Relaxed structures from a DFT study of interstitial Pt at the Lomer edge dislocation in Si (Fd-3m)

They can include metastable forms and reference structures, such as a clean host or a free molecule. Learned potentials proposed many of the starting structures, and made any amorphous part.

The defect in the dipole's cell (PtSi560), relaxed in r2SCAN:
561
Lattice="19.118 -19.3038 -1.9265 19.1181 19.3038 1.9234 0 0 15.3992" pbc="T T T"
Si 19.211 -17.246 -0.006
Si 21.225 -15.863 -0.006
Si 17.413 -15.823 -0.013
Si 15.892 -11.685 0.004
Si 19.631 -11.737 -0.004
Si 23.469 -11.732 -0.008
Si 12.124 -11.563 0.007
Si 25.447 -10.368 -0.012
Si 10.194 -10.297 0.005
Si 14.048 -10.298 0.003
Si 17.781 -10.322 0
Si 21.553 -10.342 -0.005
Si 8.274 -6.475 0.002
Si 12.113 -6.475 0.002
Si 15.823 -6.313 0
Si 19.525 -6.197 -0.004
Si 23.391 -6.166 -0.008
Si 27.351 -6.025 -0.01
Si 31.274 -6.025 -0.009
Si 10.193 -5.24 0.001
Si 6.491 -5.026 0
Si 13.896 -5.026 0
Si 17.573 -4.818 -0.002
Si 21.388 -4.808 -0.005
Si 25.281 -4.74 -0.011
Si 33.343 -4.74 -0.011
Si 29.312 -4.551 -0.003
Si 9.003 -1.246 -0.001
Si 11.384 -1.247 0
Si 5.415 -0.766 -0.001
Si 14.971 -0.766 -0.003
Si 1.548 -0.71 -0.003
Si 18.84 -0.709 -0.003
Si 22.709 -0.667 -0.006
Si 35.916 -0.666 -0.008
Si 26.646 -0.546 -0.012
Si 31.979 -0.546 -0.012
Si 18.884 -18.591 1.921
Si 17.588 -14.479 1.921
Si 21.4 -14.493 1.92
Si 19.538 -13.102 1.922
Si 23.4 -13.132 1.919
Si 15.824 -13 1.926
Si 10.194 -9.015 1.929
Si 14.048 -9.013 1.927
Si 17.781 -8.986 1.925
Si 21.551 -8.952 1.92
Si 25.445 -8.936 1.912
Si 29.312 -8.926 1.912
Si 8.262 -7.75 1.927
Si 12.125 -7.75 1.927
Si 15.891 -7.626 1.925
Si 19.624 -7.563 1.922
Si 23.468 -7.565 1.919
Si 27.369 -7.49 1.904
Si 10.193 -3.994 1.926
Si 6.585 -3.725 1.925
Si 13.802 -3.725 1.925
Si 17.381 -3.461 1.922
Si 21.203 -3.438 1.919
Si 25.144 -3.343 1.911
Si 33.481 -3.344 1.911
Si 29.313 -3.083 1.934
Si 8.505 -2.479 1.924
Si 11.882 -2.48 1.925
Si 4.991 -2.099 1.924
Si 15.395 -2.098 1.923
Si 19.187 -2.052 1.922
Si 23.037 -2.018 1.919
Si 35.587 -2.018 1.918
Si 27.023 -1.885 1.917
Si 31.602 -1.885 1.916
Si 7.942 1.896 1.922
Si 12.444 1.896 1.922
Si 3.946 2.023 1.922
Si 16.442 2.023 1.921
Si 20.296 2.058 1.919
Si 24.068 2.119 1.902
Si 34.557 2.12 1.9
Si 10.193 3.113 1.92
Si 6.049 3.345 1.921
Si 14.338 3.345 1.921
Si 18.281 3.44 1.921
Si 22.094 3.48 1.913
Si 8.258 7.486 1.917
Si 12.13 7.486 1.918
Si 16.036 7.571 1.918
Si 19.875 7.567 1.922
Si 23.614 7.618 1.928
Si 27.382 7.74 1.931
Si 10.194 8.93 1.915
Si 14.058 8.935 1.915
Si 17.953 8.96 1.921
Si 21.725 8.981 1.924
Si 25.458 9.005 1.928
Si 23.683 12.991 1.924
Si 16.115 13.137 1.918
Si 19.98 13.106 1.922
Si 18.117 14.496 1.92
Si 21.931 14.485 1.923
Si 27.658 2.42 1.972
Si 30.967 2.42 1.972
Si 25.725 3.679 1.952
Si 32.9 3.68 1.951
Si 29.312 3.968 1.952
Si 19.212 -17.246 3.847
Si 21.226 -15.863 3.846
Si 17.409 -15.831 3.849
Si 19.632 -11.736 3.847
Si 23.471 -11.73 3.844
Si 25.45 -10.364 3.842
Si 17.781 -10.323 3.849
Si 21.553 -10.342 3.845
Si 19.527 -6.195 3.847
Si 23.396 -6.161 3.844
Si 27.341 -6.05 3.825
Si 31.282 -6.05 3.825
Si 17.574 -4.817 3.848
Si 21.39 -4.805 3.846
Si 25.289 -4.734 3.839
Si 33.334 -4.734 3.839
Si 29.312 -4.617 3.799
Si 9.004 -1.248 3.85
Si 5.422 -0.767 3.849
Si 14.964 -0.766 3.848
Si 1.566 -0.711 3.848
Si 18.822 -0.71 3.846
Si 22.666 -0.671 3.844
Si 35.96 -0.671 3.842
Si 26.498 -0.519 3.803
Si 32.13 -0.518 3.801
Si 7.552 0.545 3.848
Si 12.834 0.545 3.848
Si 3.62 0.669 3.848
Si 16.767 0.67 3.847
Si 20.622 0.713 3.845
Si 24.424 0.802 3.825
Si 34.203 0.803 3.823
Si 10.194 4.575 3.845
Si 6.173 4.743 3.846
Si 14.214 4.743 3.846
Si 18.106 4.81 3.846
Si 21.918 4.823 3.847
Si 8.233 6.039 3.844
Si 12.154 6.039 3.844
Si 16.105 6.171 3.846
Si 19.969 6.201 3.847
Si 21.725 10.318 3.849
Si 14.061 10.368 3.838
Si 17.954 10.35 3.847
Si 16.037 11.738 3.845
Si 19.881 11.74 3.848
Si 23.614 11.678 3.85
Si 12.136 11.814 3.831
Si 22.124 15.841 3.847
Si 18.303 15.866 3.845
Si 20.318 17.251 3.846
Si 15.891 -11.685 3.851
Si 12.126 -11.561 3.856
Si 10.194 -10.297 3.854
Si 14.049 -10.297 3.852
Si 8.273 -6.475 3.852
Si 12.113 -6.475 3.852
Si 15.824 -6.313 3.85
Si 10.193 -5.24 3.851
Si 6.491 -5.026 3.851
Si 13.896 -5.026 3.85
Si 11.383 -1.248 3.85
Si 28.077 1.15 3.943
Si 30.552 1.15 3.942
Si 25.611 5.012 3.855
Si 33.013 5.013 3.854
Si 29.313 5.231 3.863
Si 23.682 6.303 3.85
Si 27.392 6.465 3.856
Si 31.233 6.466 3.856
Si 25.458 10.29 3.852
Pt 29.311 -0.942 4.948
Si 29.307 -3.177 5.698
Si 27.004 -1.778 5.738
Si 31.618 -1.774 5.736
Si 18.859 -18.591 5.771
Si 17.589 -14.478 5.775
Si 21.401 -14.493 5.771
Si 19.538 -13.102 5.773
Si 23.4 -13.132 5.77
Si 15.827 -12.996 5.778
Si 10.194 -9.016 5.778
Si 14.048 -9.013 5.777
Si 17.781 -8.986 5.774
Si 21.552 -8.952 5.77
Si 25.449 -8.928 5.768
Si 29.312 -8.921 5.765
Si 8.262 -7.751 5.777
Si 12.124 -7.75 5.777
Si 15.891 -7.626 5.775
Si 19.624 -7.563 5.772
Si 23.469 -7.564 5.768
Si 27.376 -7.477 5.763
Si 10.193 -3.995 5.776
Si 6.584 -3.725 5.776
Si 13.803 -3.725 5.776
Si 17.383 -3.461 5.773
Si 21.209 -3.434 5.772
Si 25.174 -3.324 5.759
Si 33.448 -3.323 5.758
Si 8.505 -2.48 5.775
Si 11.882 -2.481 5.776
Si 4.99 -2.1 5.774
Si 15.396 -2.099 5.773
Si 19.189 -2.051 5.771
Si 23.049 -2.017 5.767
Si 35.573 -2.016 5.766
Si 7.942 1.896 5.773
Si 12.444 1.896 5.773
Si 3.947 2.023 5.773
Si 16.441 2.023 5.772
Si 20.294 2.058 5.772
Si 24.077 2.113 5.775
Si 34.549 2.114 5.773
Si 27.618 2.467 5.813
Si 31.008 2.467 5.814
Si 10.193 3.113 5.771
Si 6.049 3.345 5.772
Si 14.337 3.345 5.772
Si 18.28 3.441 5.772
Si 22.098 3.472 5.775
Si 25.695 3.717 5.782
Si 32.93 3.717 5.781
Si 29.313 3.975 5.78
Si 8.258 7.487 5.769
Si 12.13 7.487 5.769
Si 16.034 7.573 5.771
Si 19.875 7.567 5.773
Si 23.614 7.618 5.775
Si 27.38 7.742 5.779
Si 10.194 8.931 5.767
Si 14.055 8.939 5.769
Si 17.952 8.96 5.772
Si 21.725 8.981 5.774
Si 25.457 9.006 5.777
Si 23.682 12.991 5.774
Si 16.11 13.143 5.771
Si 19.978 13.108 5.773
Si 18.115 14.499 5.772
Si 21.93 14.486 5.773
Si 19.205 -17.247 7.697
Si 21.221 -15.865 7.696
Si 17.401 -15.833 7.7
Si 15.893 -11.683 7.703
Si 19.632 -11.736 7.698
Si 23.471 -11.729 7.694
Si 12.125 -11.563 7.705
Si 25.45 -10.363 7.692
Si 14.048 -10.298 7.702
Si 17.782 -10.321 7.7
Si 21.553 -10.342 7.695
Si 8.274 -6.477 7.703
Si 12.113 -6.477 7.702
Si 15.823 -6.314 7.701
Si 19.527 -6.197 7.698
Si 23.398 -6.157 7.69
Si 27.354 -6.017 7.683
Si 31.27 -6.017 7.683
Si 10.193 -5.241 7.701
Si 6.491 -5.027 7.701
Si 13.896 -5.027 7.701
Si 17.574 -4.818 7.698
Si 21.39 -4.806 7.695
Si 25.291 -4.726 7.684
Si 33.333 -4.726 7.683
Si 29.312 -4.533 7.694
Si 9.003 -1.246 7.699
Si 11.384 -1.247 7.7
Si 5.415 -0.767 7.699
Si 14.971 -0.766 7.698
Si 1.548 -0.709 7.698
Si 18.839 -0.709 7.697
Si 22.709 -0.665 7.694
Si 35.916 -0.664 7.693
Si 26.624 -0.511 7.706
Si 32.002 -0.51 7.706
Si 7.548 0.545 7.698
Si 12.838 0.545 7.697
Si 3.61 0.669 7.698
Si 16.777 0.67 7.697
Si 20.646 0.713 7.696
Si 24.501 0.785 7.705
Si 34.124 0.786 7.703
Si 28.122 1.24 7.733
Si 30.504 1.24 7.734
Si 10.194 4.575 7.696
Si 6.173 4.744 7.696
Si 14.214 4.743 7.697
Si 18.105 4.811 7.697
Si 21.917 4.824 7.7
Si 25.607 5.019 7.707
Si 33.018 5.019 7.707
Si 29.313 5.228 7.704
Si 8.233 6.04 7.695
Si 12.154 6.04 7.695
Si 16.105 6.171 7.696
Si 19.968 6.202 7.699
Si 23.679 6.308 7.702
Si 27.392 6.465 7.703
Si 31.232 6.466 7.703
Si 21.725 10.318 7.699
Si 25.457 10.29 7.701
Si 14.056 10.375 7.694
Si 17.954 10.351 7.696
Si 16.037 11.74 7.695
Si 19.88 11.74 7.697
Si 23.614 11.678 7.7
Si 12.129 11.827 7.69
Si 22.121 15.841 7.699
Si 18.295 15.87 7.697
Si 20.315 17.252 7.696
Si 18.854 -18.592 9.621
Si 17.586 -14.48 9.624
Si 21.399 -14.493 9.62
Si 19.536 -13.103 9.622
Si 23.399 -13.132 9.619
Si 15.826 -12.994 9.63
Si 10.194 -9.019 9.631
Si 14.047 -9.016 9.629
Si 17.779 -8.989 9.627
Si 21.553 -8.95 9.618
Si 25.451 -8.924 9.614
Si 29.312 -8.918 9.614
Si 8.263 -7.753 9.628
Si 12.124 -7.752 9.628
Si 15.89 -7.628 9.626
Si 19.623 -7.565 9.623
Si 23.47 -7.561 9.615
Si 27.378 -7.47 9.609
Si 10.193 -3.995 9.625
Si 6.584 -3.725 9.625
Si 13.803 -3.725 9.625
Si 17.385 -3.461 9.622
Si 21.21 -3.435 9.62
Si 25.158 -3.337 9.615
Si 33.467 -3.337 9.615
Si 29.313 -3.077 9.615
Si 8.505 -2.48 9.624
Si 11.882 -2.48 9.625
Si 4.989 -2.1 9.624
Si 15.398 -2.099 9.622
Si 19.192 -2.053 9.621
Si 23.049 -2.018 9.618
Si 35.575 -2.017 9.617
Si 27.044 -1.881 9.613
Si 31.581 -1.88 9.612
Si 7.941 1.896 9.622
Si 12.446 1.896 9.622
Si 3.943 2.023 9.623
Si 16.445 2.023 9.622
Si 20.301 2.057 9.622
Si 24.089 2.111 9.628
Si 34.536 2.113 9.627
Si 27.623 2.482 9.649
Si 31.002 2.483 9.65
Si 10.193 3.113 9.621
Si 6.047 3.345 9.621
Si 14.339 3.344 9.621
Si 18.285 3.439 9.622
Si 22.106 3.47 9.625
Si 25.698 3.722 9.636
Si 32.926 3.723 9.635
Si 29.312 3.995 9.638
Si 8.258 7.489 9.619
Si 12.129 7.488 9.619
Si 16.034 7.574 9.621
Si 19.875 7.567 9.623
Si 23.613 7.62 9.627
Si 27.381 7.741 9.629
Si 10.194 8.933 9.617
Si 14.055 8.94 9.619
Si 17.952 8.961 9.621
Si 21.724 8.983 9.625
Si 25.458 9.005 9.626
Si 29.312 9.007 9.627
Si 23.682 12.989 9.625
Si 16.107 13.146 9.616
Si 19.978 13.107 9.623
Si 18.115 14.498 9.621
Si 21.931 14.485 9.623
Si 19.204 -17.248 11.545
Si 21.22 -15.865 11.544
Si 17.397 -15.839 11.545
Si 19.633 -11.734 11.544
Si 23.472 -11.728 11.542
Si 25.451 -10.361 11.54
Si 21.554 -10.34 11.542
Si 15.823 -6.313 11.55
Si 19.527 -6.196 11.546
Si 23.394 -6.163 11.542
Si 27.35 -6.024 11.536
Si 31.274 -6.025 11.536
Si 13.896 -5.026 11.55
Si 17.574 -4.818 11.547
Si 21.39 -4.806 11.544
Si 25.284 -4.735 11.539
Si 33.34 -4.735 11.539
Si 29.312 -4.558 11.532
Si 9.003 -1.246 11.549
Si 11.384 -1.247 11.549
Si 5.413 -0.767 11.548
Si 14.973 -0.766 11.547
Si 1.544 -0.709 11.547
Si 18.843 -0.709 11.546
Si 22.715 -0.666 11.544
Si 35.909 -0.665 11.543
Si 26.656 -0.538 11.543
Si 31.97 -0.538 11.543
Si 7.547 0.544 11.547
Si 12.839 0.544 11.547
Si 3.607 0.668 11.547
Si 16.779 0.669 11.546
Si 20.651 0.712 11.545
Si 24.52 0.771 11.545
Si 34.105 0.771 11.544
Si 10.194 4.575 11.545
Si 6.172 4.744 11.546
Si 14.215 4.743 11.546
Si 18.107 4.81 11.546
Si 21.921 4.823 11.549
Si 8.233 6.04 11.544
Si 12.154 6.04 11.544
Si 16.106 6.171 11.545
Si 19.97 6.2 11.548
Si 14.055 10.379 11.54
Si 17.952 10.353 11.544
Si 16.036 11.742 11.541
Si 19.882 11.739 11.548
Si 12.128 11.834 11.536
Si 22.12 15.842 11.548
Si 18.295 15.869 11.546
Si 20.313 17.251 11.546
Si 15.887 -11.69 11.561
Si 12.124 -11.566 11.562
Si 14.046 -10.3 11.556
Si 17.778 -10.326 11.553
Si 8.274 -6.476 11.552
Si 12.113 -6.475 11.551
Si 10.193 -5.24 11.55
Si 6.491 -5.026 11.55
Si 28.121 1.244 11.568
Si 30.504 1.243 11.569
Si 25.607 5.022 11.56
Si 33.017 5.023 11.56
Si 29.312 5.239 11.562
Si 23.679 6.309 11.554
Si 27.391 6.47 11.558
Si 31.234 6.471 11.557
Si 21.727 10.315 11.552
Si 25.459 10.287 11.553
Si 23.616 11.676 11.55
Si 18.859 -18.591 13.47
Si 17.591 -14.475 13.464
Si 21.399 -14.493 13.468
Si 19.539 -13.099 13.467
Si 23.399 -13.133 13.466
Si 15.815 -13.009 13.487
Si 10.194 -9.016 13.479
Si 14.048 -9.013 13.478
Si 17.781 -8.986 13.475
Si 21.551 -8.953 13.468
Si 25.45 -8.927 13.466
Si 29.312 -8.919 13.465
Si 8.262 -7.75 13.477
Si 12.124 -7.75 13.477
Si 15.891 -7.626 13.475
Si 19.624 -7.563 13.471
Si 23.467 -7.567 13.466
Si 27.377 -7.472 13.463
Si 10.193 -3.994 13.475
Si 6.584 -3.724 13.475
Si 13.803 -3.724 13.474
Si 17.384 -3.461 13.472
Si 21.209 -3.436 13.469
Si 25.157 -3.34 13.465
Si 33.468 -3.341 13.465
Si 29.313 -3.102 13.463
Si 8.505 -2.479 13.474
Si 11.882 -2.48 13.474
Si 4.989 -2.1 13.473
Si 15.398 -2.099 13.472
Si 19.192 -2.053 13.471
Si 23.049 -2.02 13.468
Si 35.575 -2.019 13.467
Si 27.051 -1.893 13.463
Si 31.574 -1.893 13.463
Si 7.941 1.896 13.471
Si 12.446 1.895 13.471
Si 3.942 2.022 13.472
Si 16.446 2.022 13.471
Si 20.302 2.056 13.47
Si 24.097 2.102 13.47
Si 34.528 2.103 13.468
Si 27.623 2.473 13.494
Si 31.002 2.473 13.495
Si 10.193 3.113 13.47
Si 6.047 3.344 13.47
Si 14.34 3.344 13.47
Si 18.286 3.439 13.47
Si 22.11 3.464 13.471
Si 25.701 3.718 13.485
Si 32.923 3.718 13.485
Si 29.312 3.986 13.485
Si 8.258 7.49 13.468
Si 12.129 7.489 13.468
Si 16.033 7.575 13.469
Si 19.874 7.569 13.47
Si 23.619 7.613 13.485
Si 27.382 7.737 13.486
Si 10.194 8.935 13.466
Si 14.054 8.943 13.466
Si 17.951 8.962 13.469
Si 21.728 8.978 13.478
Si 25.459 9.003 13.48
Si 29.312 9.005 13.481
Si 23.682 12.99 13.474
Si 16.112 13.14 13.468
Si 19.978 13.107 13.472
Si 18.115 14.498 13.47
Si 21.931 14.485 13.473
Si 7.548 0.545 15.397
Si 12.838 0.545 15.397
Si 3.61 0.669 15.397
Si 16.777 0.669 15.396
Si 20.647 0.713 15.395
Si 24.514 0.769 15.392
Si 34.112 0.77 15.39
Si 28.122 1.226 15.412
Si 30.503 1.226 15.413
Si 10.194 4.575 15.394
Si 6.172 4.743 15.394
Si 14.215 4.743 15.394
Si 18.107 4.81 15.394
Si 21.916 4.828 15.39
Si 25.622 4.998 15.425
Si 33.003 4.998 15.424
Si 29.312 5.215 15.419
Si 8.233 6.04 15.392
Si 12.154 6.039 15.392
Si 16.106 6.17 15.393
Si 19.967 6.204 15.393
Si 23.691 6.295 15.411
Si 27.395 6.457 15.412
Si 31.229 6.458 15.411
Si 17.955 10.349 15.395
Si 21.725 10.317 15.399
Si 25.458 10.29 15.402
Si 14.056 10.376 15.392
Si 16.039 11.736 15.393
Si 19.881 11.74 15.396
Si 23.615 11.678 15.399
Si 12.129 11.831 15.39
Si 22.121 15.842 15.397
Si 18.296 15.867 15.395
Si 20.313 17.251 15.396
